Calculated properties

With r²SCAN, we obtain for BeZnO2 (Pna21) a mass density of 4.89 g/cm³, an E_hull (compound itself excluded from the hull) of 27 meV atom⁻¹ and an atomisation energy per atom of 4.99 eV atom⁻¹. Calculations on Sr3Bi2Se6 (R-3m) with r2SCAN+rVV10 yield a mass density of 5.85 g/cm³, an E_hull (compound itself excluded from the hull) of 32 meV atom⁻¹ and an atomisation energy per atom of 3.94 eV atom⁻¹. Calculations on CdCaO2 (Pnma) with r²SCAN yield a mass density of 5.62 g/cm³, an E_hull (compound itself excluded from the hull) of 99 meV atom⁻¹ and an atomisation energy per atom of 4.35 eV atom⁻¹. Calculations on Ag2S (P212121) with r²SCAN yield a mass density of 7.50 g/cm³, an E_hull (compound itself excluded from the hull) of 21 meV atom⁻¹, an atomisation energy per atom of 3.00 eV atom⁻¹ and a DOS(EF) of 0.02 per eV per atom. In the lab, Ag2S (P21/c) shows a cohesive energy of 3.03 eV per atom (heats of formation). In the lab, Ag2S (beta) shows a density of 7.32 g/cm³ (298 K). Calculations on La2C2F (C2/c) with r²SCAN yield a mass density of 5.54 g/cm³, an E_hull (compound itself excluded from the hull) of 3 meV atom⁻¹, an atomisation energy per atom of 6.25 eV atom⁻¹ and a DOS(EF) of 0.23 per eV per atom. Calculations on Rh3Ni3Zr2 (Pmmm) with r²SCAN yield a mass density of 9.80 g/cm³, an E_hull (compound itself excluded from the hull) of -1 meV atom⁻¹, an atomisation energy per atom of 5.81 eV atom⁻¹ and a DOS(EF) of 0.44 per eV per atom. Calculations on rock-salt yttrium monocarbide (ISPIN = 1) with r²SCAN yield a mass density of 5.09 g/cm³, an atomisation energy per atom of 5.95 eV atom⁻¹ and a DOS(EF) of 0.793 per eV per atom. With r²SCAN, we obtain for BeSr2O3 (Cmce) a mass density of 4.85 g/cm³, an E_hull (compound itself excluded from the hull) of 16 meV atom⁻¹ and an atomisation energy per atom of 5.61 eV atom⁻¹. Calculations on Zn2GeSiP4 (I-4) with r²SCAN yield a mass density of 3.80 g/cm³, an E_hull (compound itself excluded from the hull) of 0 meV atom⁻¹ and an atomisation energy per atom of 3.48 eV atom⁻¹. With r2SCAN+rVV10, we obtain for ScSn6Te8 (R-3) a mass density of 5.74 g/cm³, an E_hull (compound itself excluded from the hull) of 103 meV atom⁻¹, an atomisation energy per atom of 3.37 eV atom⁻¹ and a DOS(EF) of 0.42 per eV per atom. Calculations on Ni6Mo2P3 (Pmmn) with r²SCAN yield a mass density of 8.36 g/cm³, an E_hull (compound itself excluded from the hull) of -1 meV atom⁻¹, an atomisation energy per atom of 4.97 eV atom⁻¹ and a DOS(EF) of 0.62 per eV per atom. Experiment gives Ni6Mo2P3 (orthorhombic) a density of 7.63 g/cm³ (directly measured density). With r²SCAN, we obtain for AlLa2Ge2 (Immm) a mass density of 6.08 g/cm³, an E_hull (compound itself excluded from the hull) of 74 meV atom⁻¹, an atomisation energy per atom of 4.63 eV atom⁻¹ and a DOS(EF) of 0.39 per eV per atom. With r²SCAN, we obtain for Au2PbF8 (I-4) a mass density of 7.41 g/cm³, an E_hull (compound itself excluded from the hull) of -69 meV atom⁻¹ and an atomisation energy per atom of 3.14 eV atom⁻¹. Calculations on cesium tetrafluoroberyllate (Pnma) with r2SCAN+rVV10 yield a mass density of 4.50 g/cm³, an E_hull (compound itself excluded from the hull) of -42 meV atom⁻¹ and an atomisation energy per atom of 4.65 eV atom⁻¹. Calculations on Au3K3Sb2 (R-3m) with r2SCAN+rVV10 yield a mass density of 6.71 g/cm³, an E_hull (compound itself excluded from the hull) of -31 meV atom⁻¹ and an atomisation energy per atom of 2.98 eV atom⁻¹. With r²SCAN, we obtain for HfNb2C2 (R-3m) a mass density of 9.58 g/cm³, an E_hull (compound itself excluded from the hull) of 6 meV atom⁻¹, an atomisation energy per atom of 7.68 eV atom⁻¹ and a DOS(EF) of 0.22 per eV per atom. With r²SCAN, we obtain for Mo16Ni31Ir (Fmm2) a mass density of 10.13 g/cm³, an E_hull (compound itself excluded from the hull) of 12 meV atom⁻¹, an atomisation energy per atom of 5.08 eV atom⁻¹ and a DOS(EF) of 0.69 per eV per atom. With r²SCAN, we obtain for Y4Se3 (Cmmm) a mass density of 5.40 g/cm³, an E_hull (compound itself excluded from the hull) of 24 meV atom⁻¹, an atomisation energy per atom of 5.14 eV atom⁻¹ and a DOS(EF) of 0.52 per eV per atom. Calculations on Zr5Ge4 (Pnma) with r²SCAN yield a mass density of 7.11 g/cm³, an E_hull (compound itself excluded from the hull) of -35 meV atom⁻¹, an atomisation energy per atom of 5.81 eV atom⁻¹ and a DOS(EF) of 0.40 per eV per atom. Calculations on Pr3Si2S8I (C2/c) with r2SCAN+rVV10 yield a mass density of 4.24 g/cm³ and an E_hull (compound itself excluded from the hull) of -36 meV atom⁻¹. Measurements on Pr3Si2S8I (C2/c) find a density of 4.326 g/cm³ (monoclinic, single crystal, calculated from X-ray cell). Calculations on Ta2NbC2 (R-3m) with r²SCAN yield a mass density of 12.42 g/cm³, an E_hull (compound itself excluded from the hull) of 11 meV atom⁻¹, an atomisation energy per atom of 8.21 eV atom⁻¹ and a DOS(EF) of 0.27 per eV per atom. With r²SCAN, we obtain for Cd16OSe15 (I-43m) (ISPIN = 1) a mass density of 5.61 g/cm³ and an atomisation energy per atom of 2.58 eV atom⁻¹. Calculations on ZnNi2Si2 (P-3m1) with r²SCAN yield a mass density of 6.37 g/cm³, an E_hull (compound itself excluded from the hull) of 17 meV atom⁻¹, an atomisation energy per atom of 4.40 eV atom⁻¹ and a DOS(EF) of 0.22 per eV per atom. Calculations on NbTaBa3O7 (I4mm) with r²SCAN yield a mass density of 7.31 g/cm³, an E_hull (compound itself excluded from the hull) of 25 meV atom⁻¹, an atomisation energy per atom of 6.43 eV atom⁻¹ and a DOS(EF) of 0.22 per eV per atom. With r²SCAN, we obtain for D022 VPt3 (I4/mmm) a mass density of 17.92 g/cm³, an E_hull (compound itself excluded from the hull) of -17 meV atom⁻¹, an atomisation energy per atom of 5.95 eV atom⁻¹ and a DOS(EF) of 0.72 per eV per atom. Calculations on LiKSi2O5 (P21) with r²SCAN yield a mass density of 2.57 g/cm³, an E_hull (compound itself excluded from the hull) of -15 meV atom⁻¹ and an atomisation energy per atom of 5.69 eV atom⁻¹. Calculations on Al4Ba7Sb9 (Pmmn) with r2SCAN+rVV10 yield a mass density of 5.09 g/cm³, an E_hull (compound itself excluded from the hull) of -11 meV atom⁻¹, an atomisation energy per atom of 3.78 eV atom⁻¹ and a DOS(EF) of 0.03 per eV per atom. Experimentally, Al4Ba7Sb9 (Pmmn) has a density of 5.14 g/cm³ (orthorhombic, single crystal, X-ray density). Calculations on La2Te4O11 (C2/c) with r²SCAN yield a mass density of 5.86 g/cm³, an E_hull (compound itself excluded from the hull) of -22 meV atom⁻¹ and an atomisation energy per atom of 4.81 eV atom⁻¹. Calculations on Mo6NiTe8 (P1) with r²SCAN yield a mass density of 7.42 g/cm³, an E_hull (compound itself excluded from the hull) of -2 meV atom⁻¹, an atomisation energy per atom of 4.06 eV atom⁻¹ and a DOS(EF) of 0.23 per eV per atom. With r2SCAN+rVV10, we obtain for Ba3HgIn (Cmcm) a mass density of 5.75 g/cm³, an E_hull (compound itself excluded from the hull) of 18 meV atom⁻¹, an atomisation energy per atom of 2.50 eV atom⁻¹ and a DOS(EF) of 0.64 per eV per atom. Calculations on Nb2C (Pnma) with r²SCAN yield a mass density of 7.78 g/cm³, an E_hull (compound itself excluded from the hull) of -65 meV atom⁻¹, an atomisation energy per atom of 7.42 eV atom⁻¹ and a DOS(EF) of 0.20 per eV per atom. When Nb2C (Fe2N type, P63/mmc) is measured, the density is 7800 kg/m³, or 7.8 g/cm³. When Nb2C (hexagonal, P63/mmc) is measured, the cohesive energy is 8.1 eV per atom (atomization energy from thermochemical data at 298 K). Calculations on MoCa2O4 (Pbca) with r2SCAN+U yield a mass density of 4.31 g/cm³ and an E_hull (compound itself excluded from the hull) of 22 meV atom⁻¹.